Computed values

According to DFT-PBEsol, perovskite-type BaTiO$_3$ (film orientation: (001), biaxial strain: -3%, SG: P4mm, axes: pseudocubic, a ≤ b) (remark: the same calculation in PBEsol on the r2SCAN+rVV10 structure missed its lab check) has an electronic dielectric constant along a of 6.23, a high-frequency dielectric constant along b of 6.23 and a high-frequency dielectric constant along c of 5.28. At the DFT-HSE06 level, a silver substitutional in c-Si (charge -1, spin 1, about C3v symmetry, nucleus: Si with 3 Si at 2.32 Å and 1 Ag at 2.41 Å, 2.41 Å from the atom with the most spin) (remark: the ground state is unsure; rough, as it's sensitive to the k-mesh; the isotropic part lacks core polarization) shows a ²⁹Si isotropic hyperfine coupling constant of 14.8 MHz and a ²⁹Si dipolar hyperfine coupling T (A∥ = a$_{iso}$ + 2T) of 0.40 MHz. According to transition-state theory on r²SCAN+rVV10, the reaction Si2H6(g) → SiH3* + SiH3* (dissociative adsorption; SiH3 goes to the Si atom and SiH3 to the Ge atom) at the two atoms of one dimer (bare Si and bare Ge) on otherwise H-covered Si(001)-2×1 (2.36 nm² cell) (remark: this method missed its lab check on barriers) has a log10(rate/s⁻¹) per free site from the gas at 1 Torr, 400 °C of -0.3, a log10(rate/s⁻¹) per free site from the gas at 1 Torr, 600 °C of 0.2, a log10(rate/s⁻¹) per free site from the gas at 1 Torr, 800 °C of 0.5, a log10(rate/s⁻¹) per free site from the gas at 1 Torr, 1000 °C of 0.7, a log10 of the rate coefficient in s⁻¹ for crossing the barrier out of the adsorbed state at 400 °C of 6.9 and a log10 of the rate coefficient in s⁻¹ for crossing the barrier out of the adsorbed state at 600 °C of 8.1. At the harmonic transition-state theory on r²SCAN+rVV10//rev-vdW-DF2 level, the reaction Ru(CH2CHCHCH2)(PhEt)* → Ru(cyclo[C(CHCH3)CHCHCHCHCH])(CH2CHCHCH2)* + H* on Ru(0001) (PhEt: ethylbenzene) (remark: the same calculation in rev-vdW-DF2 missed its lab check on barriers) shows a 200 °C forward rate constant, log10(k/s⁻¹) of 9.1, a 300 °C forward rate constant, log10(k/s⁻¹) of 9.8, a 400 °C forward rate constant, log10(k/s⁻¹) of 10.3, a log10 of the reverse rate constant in s⁻¹ at 300 °C, per site at unit coverages of -3.7 and a log10 of the reactive sticking coefficient at 300 °C of 0.0. According to scalar-relativistic r²SCAN, an isolated neutral Zn–Re atom pair (lowest-energy electronic solution found, interaction potential in units of the bare nucleus–nucleus Coulomb energy) (remark: not checked against measurements) has a screening function at an interatomic distance of 0.35 Å of 0.0851, a screening function at an interatomic distance of 0.4 Å of 0.0657, a screening function at an interatomic distance of 0.45 Å of 0.0518, a screening function at an interatomic distance of 0.5 Å of 0.0413, a screening function at an interatomic distance of 0.6 Å of 0.0263 and a screening function at an interatomic distance of 0.7 Å of 0.0167. At the r²SCAN on r²SCAN+rVV10 geometries level, the reaction Si-C + H2O → Si-OH + H-C of one molecule with one Si-C bond in amorphous hydrogenated silicon carbide (a-SiC:H) containing 42 at.% hydrogen (Si$_{40}$C$_{44}$H$_{60}$ model) (one typical bond, r(Si–C) = 1.86 Å, CN(attacked Si) = 1 H + 3 C, CN(leaving C) = 4 Si, θ at C = 95°, 104°, 109° relative to the bond) (remark: the same calculation in r2SCAN+rVV10 missed its lab check on reaction energies; the glass is a bond-switching model) shows a Δ$_r$E relative to the infinitely separated molecule and glass, negative if exoergic of 0.75 eV. At the r²SCAN ΔSCF level, Al on Sn's site next to a vacancy of O in rutile SnO2 (space group P42/mnm) (charge +1, atom: Sn with 5 O at 1.97 to 2.04 Å, 2.3 Å from the defect) (remark: such values missed their lab check, which had only other elements) shows a change in tin 3d binding energy from its perfect-crystal value of 0.88 eV, an initial-state term of ΔE$_B$(Sn 3d) (defective minus perfect crystal) of 0.97 eV and a final-state relaxation contribution to the Sn 3d BE shift from the perfect-lattice value of -0.09 eV. At the LAK + Boltzmann transport with a constant mean free path level, Sc4Ir7Ge6 (space group Im-3m) (r2SCAN structure) (remark: the same calculation in r2SCAN missed its lab check) shows an apparent carrier density 1/(e·abs(⟨R$_H$⟩)) at 295 K of 14.1 ×10²² cm⁻³ and a μ$_H$/λ at 295 K (mean free path λ in nm) of 0.177 cm2/V·s. According to rev-vdW-DF2, Ni/Si-terminated NiSi(111) with one Si atom 0.3 Å below the surface replaced by N (indexed with b < a < c, N off-site after relaxation) has a perpendicular height of nitrogen measured from the outermost atoms of the clean surface of 0.30 Å, a distance of N from the ideal lattice position of 2.03 Å, a d$_{min}$(N–Si) of 1.75 Å, a d$_{min}$(N–Ni) of 2.10 Å, a Bader charge on N of -1.80 e and a maximum relaxation distance of any host atom of 0.36 Å. At the DFT-HSE06 level, silicon-site mercury in alpha-quartz SiO$_2$ (minimum-energy configuration at every charge state) (remark: the supercell may bias an open shell's anisotropy; not checked against measurements) shows a change in defect formation energy at -1.5% volumetric strain under hydrostatic deformation, charge state -1, Fermi level at the VBM of 71 meV, a change in defect formation energy at +1.5% volumetric strain under hydrostatic deformation, charge state -1, Fermi level at the VBM of -68 meV, a strain-induced shift in formation energy under -2% in-plane biaxial strain on (001), q = -1, E$_F$ = E$_{VBM}$ of 218 meV, a strain-induced shift in formation energy under +2% in-plane biaxial strain on (001), q = -1, E$_F$ = E$_{VBM}$ of -216 meV, a strain-induced shift in formation energy for the lowest-energy defect orientation, uniaxial stress along [100], -1% strain, q = -1, E$_F$ = E$_{VBM}$ of 28 meV and a strain-induced shift in formation energy for the lowest-energy defect orientation, uniaxial stress along [100], +1% strain, q = -1, E$_F$ = E$_{VBM}$ of -81 meV. According to transition-state theory on PBE0-D3(BJ), the gas-phase reaction SbMe3 + NH3 → SbMe2(NH2) + CH4 (remark: not checked against measurements; the barrier from the reactants' complex may be much higher) has a log10 of the rate per molecule in s⁻¹ at a co-reactant partial pressure of 100 Pa and 200 °C of -17.1, a log10 of the rate per molecule in s⁻¹ at a co-reactant partial pressure of 100 Pa and 300 °C of -13.5 and a log10 of the rate per molecule in s⁻¹ at a co-reactant partial pressure of 100 Pa and 400 °C of -11.0. At the LAK on r²SCAN geometries level, an O atom (bonded to 3 In and 1 Zn; 3.64 Å from the defect) at an O vacancy holding two H (charge +2; as one H on metal and a hydroxyl; the missing O was bonded to 3 In; nearest metals In at 2.1 Å, In at 2.5 Å, Zn at 2.8 Å, In at 2.9 Å and Zn at 3.4 Å) in In-Ga-Zn oxide (amorphous, 4:2:3 metal atomic ratio) (remark: such values missed their lab check; a learned potential made the glass) shows an electric quadrupole coupling constant C_Q of the O-17 nucleus of 1.71 MHz. At the DFT-HSE06 level, an interstitial nitrogen atom in zinc-blende BP (each chemical potential set to the energy per atom of the pure element) (remark: a lower state may be missing; not checked against measurements) shows a midgap formation energy of 3.80 eV, a q minimizing the formation energy E$_f$(q) at E$_F$ = E$_g$/2 above the VBM of 1 e, a ΔE$_f$(q = +1) with the Fermi energy at the VBM of 2.82 eV and a ΔE$_f$(q = -1) with the Fermi energy at the VBM of 5.09 eV. At the r²SCAN+rVV10 on rescaled r²SCAN geometries level, an interstitial oxygen atom in Al$_3$Ru$_2$ (space group No. 139) (in equilibrium with O$_2$ at 1 bar, compound phases excluded) (remark: not checked against measurements; beyond the dilute limit, so only a formal value) shows a common logarithm of the equilibrium O-to-host atom ratio in solid solution at 100 °C of 12.2, a common logarithm of the equilibrium O-to-host atom ratio in solid solution at 400 °C of 4.7 and a common logarithm of the equilibrium O-to-host atom ratio in solid solution at 800 °C of 1.4. At the r²SCAN+rVV10//rev-vdW-DF2 level, AlI3 adsorbed on Al/Sc-terminated Al3Sc(111) (remark: the same calculation in rev-vdW-DF2 missed its lab check on binding energies) shows a Gibbs free energy change on adsorption (harmonic) at 200 °C and 10 Pa of -1.23 eV, a Gibbs free energy change on adsorption (harmonic) at 300 °C and 10 Pa of -0.97 eV and a Gibbs free energy change on adsorption (harmonic) at 400 °C and 10 Pa of -0.71 eV. According to RPBE, an iron substitutional in alpha-Ta (remark: the same calculation in PBEsol missed its lab check) has a trace of the relaxation volume tensor of -8.1 Å3, a rate of change of formation energy with (110) in-plane biaxial tensile strain of 93 meV/% and a dE_f/dε (uniaxial stress ∥ [100], tensile ε > 0) of 23 meV/%. At the rev-vdW-DF2 level, the reaction MoO2(NH)Br2* → MoO2Br2* + NH* on Mo/N-terminated β-Mo2N(001) (remark: this method missed its lab check) shows a barrier height from the adsorbed reactant to the transition state of 1.30 eV. According to r²SCAN ΔSCF, an In atom (neighbours O at 2.06, 2.10, 2.11, 2.25 and 2.25 Å; nearest metal Zn at 3.14 Å) in amorphous In-Ga-Zn oxide (In:Ga:Zn = 1:2:1) (defect-free, quenched sample 3) (remark: not checked against measurements; a learned potential made the glass) has a ΔBE(In 3d) relative to the In mean in the defect-free film of 0.02 eV. At the ωB97X-D3(BJ) level, gaseous SF5Br (name: bromopentafluorosulfur) shows a zero-point energy correction of 0.507 eV, a min. harmonic vib. freq. of 225 cm^-1 and a highest normal-mode frequency (harmonic) of 915 cm^-1. At the binary-encounter-Bethe (BEB) theory on Hartree-Fock orbitals with an ωB97M-V threshold level, gaseous WMe (name: methyltungsten) (remark: not checked against measurements; Hartree-Fock's electronic state may differ from DFT's) shows a total electron-impact ionization cross section at 50 eV of 9.82 Å², a total electron-impact ionization cross section at 70 eV of 9.88 Å², a total electron-impact ionization cross section at 100 eV of 9.29 Å², a total electron-impact ionization cross section at 200 eV of 7.10 Å², a total electron-impact ionization cross section at 500 eV of 4.07 Å² and a total electron-impact ionization cross section at 1000 eV of 2.45 Å². At the rev-vdW-DF2 level, the reaction RhH(CO)2* → Rh(CO)2* + H* on Al/Rh-terminated RhAl(110) (remark: this method missed its lab check) shows a barrier height from the adsorbed reactant to the transition state of 0.18 eV. According to r²SCAN+rVV10, a surface Mo atom (bonded to 2 O and 10 Mo, and to O of the adsorbate; 1.1 Å below the adsorbate-free surface's top heavy atom) beside reacted N2O (split into N2 (on Mo) and O (on Mo)) on Mo(110)-(2×1)-O (θ = 1/2, 3-fold hollow sites) (areal coverage of 0.89 per square nanometer) (remark: other products may be lower) has a Mo-O bond length (min) of 2.04 Å, a longest Mo–O bond length of 2.06 Å, a d$_{min}$(Mo–Mo) of 2.66 Å, a length of the longest molybdenum–molybdenum bond of 3.18 Å and a r(Mo_surf–O_ads) of 2.04 Å. At the ωB97M-V//ωB97X-D3(BJ) level, gaseous Ta(OMe)5 (name: pentamethoxotantalum) (remark: not checked against measurements) shows an ionization energy without geometry relaxation of 9.70 eV and an adiabatic ionisation potential (AIP) of 8.23 eV. According to CCSD(T)//ωB97X-D3(BJ), the gas-phase ligand exchange TaF5 + AlI3 → TaF4I + AlFI2 (remark: not checked against measurements) has an enthalpy change from reactants to products at 298 K of 13.4 kJ/mol.